Simulation summary

rev-vdW-DF2 run on surface reaction cyclo[CCHCHCHCH]ad → cyclo[CCCHCHCH]ad + Had on Al/Cu-terminated θ-CuAl2(101) (remark: this method missed its lab check) finished: activation barrier relative to the adsorbed reactant = 1.39 eV
r2SCAN on HSE06 geometries run on wurtzite GaN in P63mc, As on N's site next to Mn on Ga's site, charge 0, spin 2, about C3v symmetry, nucleus: Ga with 4 N at 1.94 to 2.01 Å, 4.55 Å from the atom with the most spin finished: CQ(⁶⁹Ga) = 14.0 MHz, local spin population from Voronoi analysis = 0.002 electrons
rev-vdW-DF2 run on bilayer of GaSe-type GaInSe2 (Se-In-Ga-Se from the bottom) on SnSe2 in AbC BccB stacking, site letters run upward, cations lowercase and anions uppercase, layers constrained to equal in-plane lattice constants (remark: not checked against measurements) finished: valence band edge referenced to the upper vacuum level = -5.821 eV, conduction-band minimum (CBM) measured from the upper-surface vacuum level = -5.247 eV
r2SCAN+rVV10 run on β-ZrF4(-111), top Zr atom (originally bonded to 6 F) carrying 2 NH3, 1.80 nm² cell (remark: a state may be metastable) finished: Bader charge of the Zr atom = 2.84 e, overall QTAIM (Bader) charge of the ligands = 0.26 e, outward displacement of the Zr atom = 0.21 Å, shortest Zr–surface bond length = 2.14 Å, no. of Zr-surface bonds left = 5
HISS run on oxygen vacancy near the a-La2O3/a-HfO2 interface, d = 1.5 Å from interface 2 into a-La2O3, first shell 1 Hf / 2 La, EF = EV (a-La2O3), μ ref. O2 molecule (remark: one site in one model; not checked against measurements) finished: formation energy of the defect with charge q = +1 = 2.43 eV, formation energy of the defect with charge q = 0 = 6.90 eV
DD-PBE0 on HSE06 geometries run on sapphire (Al2O3), C–Ge defect pair (C_Al–Ge_Al), charge +1, spin 1/2, about C3 symmetry, nucleus: O with 4 Al at 1.84 to 1.97 Å, 2.57 Å from the atom with the most spin, mean of 3 alike finished: ¹⁷O isotropic hyperfine coupling constant = -6.89 MHz, A_dip(¹⁷O) (A∥ = A_iso + 2A_dip) = -2.76 MHz, oxygen-17 quadrupole coupling constant (QCC) = 2.50 MHz, local spin population from Voronoi analysis = 0.017 electrons
PBEsol on r2SCAN geometries run on RuTi in Pm-3m, substitutional Y impurity at the Ti site (remark: not checked against measurements) finished: solution energy of Y relative to bulk Y and bulk Ti = 1.84 eV
r2SCAN-D4/SMD//B3LYP-D4 run on the aqueous cleavage of the Nb-O bond of NbO(OH)2-ONbO(OH)2 (a cluster model of Nb2O5) by H2O2 (keeping its O-O bond), 3 further explicit waters, etchant at 1 mol/L, a path on which the metal first binds the new group (remark: this method missed its lab check; no saddle was found, so a constrained structure stands in for it; includes the metal's uptake of water; the metal may hold too few waters; forms with a further bridge, which can be much lower, were left out) finished: free energy of the Nb–O bond-breaking transition state TS4 relative to the isolated reactants at 25 °C = -27.7 kJ mol⁻¹
r2SCAN-D4//ωB97X-D3(BJ) run on the product complex of the gas-phase protolysis Rh(CH2CHCH2)3 + CH3SH → Rh(CH2CHCH2)2(CH3S) + CH3CHCH2, singlet (remark: not checked against measurements) finished: ΔH(298 K) relative to separated reactants = -65.0 kJ mol⁻¹
HSE06 on r2SCAN geometries run on non-crystalline In–Ga–Zn oxide with [In]:[Ga]:[Zn] = 1:1:2, H atom (of a hydroxyl; nearest O at 0.967 and 2.35 Å; its O has In at 2.18 Å (which has 6 O), In at 2.19 Å (6 O)) at an O vacancy holding two H (charge +2; as one H on metal and a hydroxyl; the missing O was bonded to 1 Ga and 2 Zn; nearest metals Ga at 1.9 Å, Zn at 2.0 Å, Zn at 2.5 Å, Ga at 3.3 Å and Zn at 3.4 Å) (remark: such values missed their lab check, which had only other elements; a learned potential made the glass) finished: ²H QCC (C_Q) = 0.301 MHz, EFG asymmetry parameter η = 0.03
ωB97M-V//r2SCAN+rVV10 run on bare bixbyite Y2O3(111), ligand transfer O* + COF2 → O-COF* + F*, which hands F to a top Y atom (originally bonded to 5 O), 1.94 nm² cell (remark: not checked against measurements) finished: ΔE_ads before reaction (negative if bound) = -2.22 eV, energy of the product relative to the separated reactants = -2.89 eV
PBEsol ΔSCF on r2SCAN+rVV10 geometries run on hydroxylated α-cristobalite SiO2(101) (single silanols, 4.9 OH/nm²), C atom (in a molecule with no bond to the surface; bonded to 2 H, O and C; one of 2 alike) of intact adsorbed ethylene glycol, adsorbed at a surface density of 0.61 × 10¹⁴ per cm² (remark: its lab check passed, but had no case like this) finished: C 1s core ionization energy (relative to the vacuum level of the surface with no adsorbate, calibrated using one experimental peak) = 292.51 eV